Calculated properties

Q: What does GGA-PBEsol give for Si-site Co at the symmetric tilt grain boundary with (114) boundary plane and [1$\bar{1}$0] tilt axis in C11b MoSi$_{2}$ (one solute atom per 0.81 nm²) (remark: not checked against measurements)?
A: The segregation energy from a substitutional site in bulk MoSi2 (negative if bound) (most stable site) is -3.15 eV.

Task: estimate the r²SCAN result for Ru substituting for Si at the coincidence interface of tetragonal MoSi2(110) with Ta-terminated WC-type TaN(0001) (one solute atom per 0.71 nm², matched at 4:9 surface cells, rotated by 0.1°, TaN strained by 2.8% and 2.5%) (remark: not checked against measurements; an idealized interface, with no sites tried inside the TaN; may not be fully relaxed).
Answer: segregation energy from a substitutional site in bulk MoSi2 (negative if bound) (most stable site) -3.26 eV

Task: estimate the RPBE result for arsenic substituted on an Si site at the coincidence interface of tetragonal MoSi$_{2}$(110) with ruthenium(0001) (one solute atom per 1.24 nm², matched at 7:19 surface cells, rotated by 4.2°, Ru strained by 1.6% and 1.3%) (remark: not checked against measurements; an idealized interface, with no sites tried inside the Ru).
Answer: segregation energy from a substitutional site in bulk MoSi2 (negative if bound) (most stable site) -0.38 eV

Task: estimate the r²SCAN result for Sb substituting for Si at the metastable form of the coincidence interface of tetragonal MoSi2(110) with O-terminated α-quartz SiO2(0001) (substituting for Si 0.7 Å from the interface plane, one solute atom per 1.59 nm², matched at 9:7 surface cells, rotated by 19°, SiO2 strained by 4.4% and 4%) (remark: not checked against measurements; an idealized interface, with no sites tried inside the SiO2; the partner has distorted; the clean interface may be only metastable; the host has moments that may be an artifact; the solute relaxes over 1 Å off that site).
Answer: segregation energy from a substitutional site in bulk MoSi2 (negative if bound) -1.87 eV